Simulation summary

Crystal & Symmetry & Case & Method & Substitution energy [eV] \\
\hline
Mo$_{3}$VS$_{4}$Te$_{4}$ & #6 & tellurium-site iodine ($\mathrm{I_{Te}}$) (site 3 of 4), 1 in 8 & HSE06+D3(BJ) & 0.52 \\